We ran r²SCAN+rVV10 on bcc Mo(110) on top of hexagonal KSnAs(10-10) (remark: this method failed a lab check: work of separation) and found that its ideal work of separation (W_sep) is 2.12 J m⁻². We ran r²SCAN+rVV10 on the Sn(100)/HfSi2(101) (C49 structure) interface and found that its separation work is 1.60 J m⁻², its W_ad (capped at 2γ_metal) is 1.19 J m⁻², its Young contact angle θ_Y is 0 deg and its equilibrium interface separation d_eq is 2.08 Å. We ran r2SCAN on the InP(110)/ScCu interface and found that its specific interface energy γ_i is -1.56 J m⁻². When InAs/In0.5625Al0.4375As0.6875Sb0.3125, pseudomorphic on InAs(001) is calculated with HSE06 + spin-orbit coupling, the E_c(second layer) - E_c(first layer) is 0.675 eV, the E_v(first layer) - E_v(second layer) is -0.092 eV, the theoretical band gap E_g of the first layer is 0.300 eV and the theoretical band gap E_g of the second layer is 0.882 eV. When the AlAs(001)/MoNi3 interface is calculated with r²SCAN with HSE06 band edges (remark: this method failed its lab check), the electron barrier height is 1.17 eV and the hole barrier height is 0.82 eV. When AlGaSb (93.75% Al)/In0.0625Al0.9375As0.25Sb0.75, pseudomorphic on InAs(001) is calculated with HSE06 + spin-orbit coupling, the E_c(second layer) - E_c(first layer) is -0.073 eV, the E_v(first layer) - E_v(second layer) is 0.145 eV, the theoretical band gap E_g of the first layer is 1.387 eV and the theoretical band gap E_g of the second layer is 1.459 eV. When fcc Rh(111) on top of hexagonal Ru(0001) is calculated with r²SCAN+rVV10, the ideal work of separation (W_sep) is 5.88 J m⁻², the d_min (film–substrate) is 2.65 Å and the ΔΦ (film relative to the substrate) is 0.08 eV. We ran r²SCAN+rVV10 with HSE06 band edges on P63/mmc Ti(10-10) on C2/m AlNbO4(20-1) (remark: this method failed a lab check: a barrier's change between two metals on one substrate) and found that its electron barrier height is 0.18 eV and its hole barrier height is 4.94 eV.